First-principles data

| Compound | Symmetry | Method | Remark | Maximum zone-center phonon frequency (no LO-TO splitting) [1/cm] |
|---|---|---|---|---|
| BaPdCuGa | R3m | MACE-MPA-0 (machine-learned potential) | without LO-TO splitting | 175 |